When a Ga atom (bonded to 4 O; 3.88 Å from the defect) at interstitial H (charge -1; as H on metal; nearest metals In at 1.7 Å, Ga at 2.7 Å, Zn at 3.0 Å, Zn at 3.3 Å and Ga at 3.5 Å) in InGaZnO4 in a low-density amorphous state at 5.24 g/cm³ is calculated with HSE06 on r2SCAN geometries (remark: such values missed their lab check; a learned potential made the glass; usually not the lowest form at this charge), the quadrupole coupling C_Q of ⁷¹Ga is -14.4 MHz.